According to rev-vdW-DF2, atomic O on the Pd(111) surface (1.7 O atoms/nm², most stable site) has a height of O above the clean surface's top atoms of 1.16 Å, a distance from O to the nearest Pd of 1.99 Å and a Bader charge of O of -0.65 e. According to rev-vdW-DF2, Rh(100) with one Rh atom 3.7 Å below the surface replaced by O (O shifts off the site during geometry optimization) has a height of O above the clean surface's top atoms of -3.18 Å, a displacement of O from the lattice site of 0.98 Å, a distance from O to the nearest Rh of 2.00 Å, a Bader charge of O of -0.75 e and a largest displacement of a host atom of 0.06 Å. According to rev-vdW-DF2, an interstitial oxygen impurity just beneath the (110) face of niobium (O coverage of 1.6 atoms/nm², most favorable site at most 2.15 Å beneath the surface) has a height of O above the clean surface's top atoms of -0.93 Å, a distance from O to the nearest Nb of 2.04 Å and a Bader charge of O of -1.33 e. At the rev-vdW-DF2 level, the O penetration TS at NiAl(110) (Al/Ni-terminated) (10.0 oxygen adatoms per square nanometer (7 per cell), all left on the surface but the most weakly bound, which is between its best surface site and its best buried site no deeper than 2.15 Å) (remark: the saddle leads to a state with another adatom moved) shows a height of O above the clean surface's top atoms of 0.87 Å, a distance from O to the nearest Al of 1.76 Å, a distance from O to the nearest Ni of 1.80 Å, a distance from O to the nearest other O of the layer of 2.44 Å and a Bader charge of O of -1.43 e. According to rev-vdW-DF2, Ta(110) with one Ta atom 2.2 Å below the surface replaced by O (O shifts off the site during geometry optimization) has a height of O above the clean surface's top atoms of -3.35 Å, a displacement of O from the lattice site of 1.50 Å, a distance from O to the nearest Ta of 2.11 Å, a Bader charge of O of -1.30 e and a largest displacement of a host atom of 0.31 Å. At the rev-vdW-DF2 level, subsurface interstitial O under the Ni/Si-terminated NiSi(111) surface (axes b < a < c, the most weakly bound atom of an adsorbed layer of 5.2 O atoms/nm² (4 per cell), with the others left on the surface, most stable site up to 2.15 Å deep) (remark: the layer reconstructs the surface, and other reconstructions may be lower) shows a height of O above the clean surface's top atoms of -0.60 Å, a distance from O to the nearest Si of 1.77 Å, a distance from O to the nearest Ni of 1.95 Å, a distance from O to the nearest other O of the layer of 2.32 Å and a Bader charge of O of -1.48 e. At the rev-vdW-DF2 level, subsurface interstitial O under the Si-terminated tetragonal WSi2(112) surface (the most weakly bound atom of an adsorbed layer of 9.7 O atoms/nm² (8 per cell), with the others left on the surface, most stable site up to 2.15 Å deep) (remark: the layer reconstructs the surface, and other reconstructions may be lower; metastable, as a structure with another adatom moved lies lower) shows a height of O above the clean surface's top atoms of -0.40 Å, a distance from O to the nearest Si of 1.78 Å, a distance from O to the nearest W of 2.19 Å, a distance from O to the nearest other O of the layer of 2.56 Å and a Bader charge of O of -1.58 e. At the rev-vdW-DF2 level, the O_Al defect 2.2 Å beneath the Al/Ir-terminated (110) surface of IrAl (O shifts off the site during geometry optimization) (remark: metastable, as the impurity lies over 1 eV lower away from the site) shows a height of O above the clean surface's top atoms of -1.85 Å, a displacement of O from the lattice site of 1.47 Å, a distance from O to the nearest Al of 1.83 Å, a distance from O to the nearest Ir of 1.98 Å, a Bader charge of O of -1.05 e and a largest displacement of a host atom of 0.39 Å. At the rev-vdW-DF2 level, O in place of one Si atom 4.5 Å below the Mo/Si-terminated tetragonal MoSi2(110) surface shows a height of O above the clean surface's top atoms of -4.26 Å, a displacement of O from the lattice site of 0.47 Å, a distance from O to the nearest Mo of 2.19 Å, a distance from O to the nearest Si of 2.42 Å, a Bader charge of O of -1.02 e and a largest displacement of a host atom of 0.19 Å. At the rev-vdW-DF2 level, O absorbed interstitially just under the Si-terminated TaSi2(10-12) surface (weakest-bound O at 4.9 atoms/nm² (5/cell), most stable site at 2.15–4.3 Å depth, others still adsorbed) shows a height of O above the clean surface's top atoms of -3.58 Å, a distance from O to the nearest Si of 1.72 Å, a distance from O to the nearest Ta of 2.08 Å, a distance from O to the nearest other O of the layer of 4.39 Å and a Bader charge of O of -1.65 e. At the rev-vdW-DF2 level, atomic O on the Al-terminated θ-CuAl2(001) surface (weakest-bound O at 5.5 atoms/nm² (4/cell), most stable site, others still adsorbed) shows a height of O above the clean surface's top atoms of 0.98 Å, a distance from O to the nearest Al of 1.84 Å, a distance from O to the nearest other O of the layer of 3.36 Å and a Bader charge of O of -1.73 e. According to rev-vdW-DF2, an adatom of oxygen on the (111)-oriented copper surface (oxygen coverage of 2.0 nm⁻², most stable position) has a height of O above the clean surface's top atoms of 1.19 Å, a distance from O to the nearest Cu of 1.89 Å and a Bader charge of O of -0.92 e. At the rev-vdW-DF2 level, O_ad on CoSi2(111) (Si termination) (weakest-bound O at 4.0 atoms/nm² (2/cell), most stable site, others still adsorbed) shows a height of O above the clean surface's top atoms of 1.10 Å, a distance from O to the nearest Si of 1.75 Å, a distance from O to the nearest Co of 2.12 Å, a distance from O to the nearest other O of the layer of 2.84 Å and a Bader charge of O of -1.47 e. At the rev-vdW-DF2 level, subsurface interstitial O under the Al/Co-terminated CoAl(110) surface (the most weakly bound atom of an adsorbed layer of 10.3 O atoms/nm² (7 per cell), with the others left on the surface, most stable site 2.15 to 4.3 Å deep) (remark: magnetic, but relaxed without spin) shows a height of O above the clean surface's top atoms of -2.28 Å, a distance from O to the nearest Co of 1.86 Å, a distance from O to the nearest Al of 1.89 Å, a distance from O to the nearest other O of the layer of 3.79 Å and a Bader charge of O of -1.54 e. According to rev-vdW-DF2, the transition state for diffusion of O into the Ni-terminated δ-Ni2Si(100) surface (axes b < a < c, the most weakly bound atom of an adsorbed layer of 5.7 O atoms/nm² (3 per cell), with the others left on the surface, between its most stable site up to 2.15 Å deep and that 2.15 to 4.3 Å deep) (remark: a whole plane shifted sideways, so it may depend on the slab's size) has a height of O above the clean surface's top atoms of -5.28 Å, a distance from O to the nearest Si of 1.68 Å, a distance from O to the nearest Ni of 1.94 Å, a distance from O to the nearest other O of the layer of 6.45 Å and a Bader charge of O of -1.35 e. At the rev-vdW-DF2 level, the transition state for O diffusion into Si-terminated Mo3Si(110) (O areal density 1.5 nm⁻², path endpoints: lowest-energy sites on the surface and up to 2.15 Å below it) shows a height of O above the clean surface's top atoms of -0.62 Å, a distance from O to the nearest Mo of 1.98 Å, a distance from O to the nearest Si of 2.21 Å and a Bader charge of O of -1.20 e.